Calculated properties

## Ge3Si5Sn4 [Pmm2, no. 25]
PBEsol results
near-Fermi-level density of states (DOS, window half-width ≈ 0.4 eV): 0.124 states/eV per atom

## NiAs-type AlAs [P6_3/mmc, no. 194]
r2SCAN+D3(BJ)-ATM results
near-Fermi-level density of states (DOS, window half-width ≈ 0.4 eV): 0.176 states/eV per atom

## Nb3Rh [Pm-3n], Mn substituting for Nb, 1 in 24
HSE06 results
near-Fermi-level density of states (DOS, window half-width ≈ 0.4 eV): 0.537 states/eV per atom
near-E_F spin polarization: 5.76 %
maximum site-projected spin moment: 4.164 Bohr magnetons

## Ni9Sc2Ti [P4/mmm, no. 123], neutral Ni_Ti, 48 atoms per supercell
r2SCAN results
near-Fermi-level density of states (DOS, window half-width ≈ 0.4 eV): 0.671 states/eV per atom
near-E_F spin polarization: -53.21 %
total spin moment m_s of the cell: 7.37 Bohr magnetons
maximum site-projected spin moment: 0.979 Bohr magnetons

## Co5Fe2Ga8Ru [I4/mmm, no. 139]
BEEF-vdW results
near-Fermi-level density of states (DOS, window half-width ≈ 0.4 eV): 0.631 states/eV per atom
near-E_F spin polarization: -18.90 %
maximum site-projected spin moment: 2.135 Bohr magnetons

## Mg6SrZn4 [P-6m2, no. 187], neutral Mg_i, 33 atoms per supercell
r2SCAN results
near-Fermi-level density of states (DOS, window half-width ≈ 0.4 eV): 0.344 states/eV per atom

## F2LiMn3S4 [P-3m1, no. 164]
PBEsol results
near-Fermi-level density of states (DOS, window half-width ≈ 0.4 eV): 0.321 states/eV per atom
near-E_F spin polarization: 60.95 %
maximum site-projected spin moment: 4.510 Bohr magnetons

## Te2Ti [P6_3mc, no. 186]
rVV10 results
near-Fermi-level density of states (DOS, window half-width ≈ 0.4 eV): 0.551 states/eV per atom

## S5TeTi3 [P31m, no. 157]
r2SCAN+D3(BJ) results
near-Fermi-level density of states (DOS, window half-width ≈ 0.4 eV): 0.243 states/eV per atom

## NSn3Zr5 [P6_3/mcm, no. 193]
r2SCAN+SOC results
near-Fermi-level density of states (DOS, window half-width ≈ 0.4 eV): 0.501 states/eV per atom

## Sc5FeZn4 [P4/mmm], Al substituting for Zn (next to 8 Sc and 6 Zn), 1 in 16
PBEsol results
near-Fermi-level density of states (DOS, window half-width ≈ 0.4 eV): 0.812 states/eV per atom

## Ag3As8Ba4Cu4Li [I-42m, no. 121]
r2SCAN+SOC results
near-Fermi-level density of states (DOS, window half-width ≈ 0.4 eV): 0.379 states/eV per atom

## Sc4RuCu [P4/mmm]
PBEsol results
near-Fermi-level density of states (DOS, window half-width ≈ 0.4 eV): 1.065 states/eV per atom

## Al3Y2Zn [Fmmm, no. 69]
HSE06 results
near-Fermi-level density of states (DOS, window half-width ≈ 0.4 eV): 0.407 states/eV per atom

## NiHg4 [Im-3m], neutral Ni vacancy, 25-atom cell
r2SCAN+SOC results
near-Fermi-level density of states (DOS, window half-width ≈ 0.4 eV): 0.363 states/eV per atom

## MoN6TaW4 [P3m1, no. 156], neutral Va_Ta, 48 atoms per supercell
r2SCAN results
near-Fermi-level density of states (DOS, window half-width ≈ 0.4 eV): 0.568 states/eV per atom